crystal	system	theory	remark	result
bare monoclinic ZrO2(-111)	surface O atom (bonded to 3 Zr; 0.9 Å below the surface's top heavy atom; one of 6 alike)	r²SCAN on r²SCAN+rVV10 geometries	-	Bader charge of O (ground state) -1.31 e; Bader charge of O (with the core hole, counting its charge) -0.81 e; range of the initial-state O 1s shifts over the like atoms (highest less lowest) 0.20 eV
Pt(111) slab, initially bare, with Cl surface coverage of 3.7 atoms per square nanometre	reaction HCl(g) → Cl(surface) + 1/2 H2(g), 0.80 nm² cell	r²SCAN+rVV10	this method missed its lab check; r2SCAN+rVV10's magnetism here may be an artefact	mean reaction energy (from zero up to this coverage) -0.65 eV
Mo (110), bare	reaction [C4H10O3P]* + Mo(cht)(CO)3 → [C4H10O3P]Mo(cht)(CO)2* + CO (Mo(cht)(CO)3 = tricarbonyl(cycloheptatriene)molybdenum) at a full inhibitor layer of butylphosphonic acid (bound by BuPO3H2 → PC4H10O3* + ½ H2; 5.9 per nm²), 1.54 nm² cell	r²SCAN+rVV10	not checked against measurements; from a constrained structure, not a true saddle	transition-state energy (relative to the separated reactants) 6.72 eV; activation barrier (from the adsorbed state) 7.21 eV
net ALD reaction RhF6(g) + 3/2 N2H4(g) → Rh(s) + 6 HF(g) + 3/2 N2(g)	-	rev-vdW-DF2	this method missed its lab check, putting depositions too far uphill	electronic reaction energy -7.61 eV; reaction free energy with each gas at 1 bar (200 °C) -11.31 eV; reaction free energy with each gas at 1 bar (300 °C) -12.01 eV; reaction free energy with each gas at 1 bar (400 °C) -12.71 eV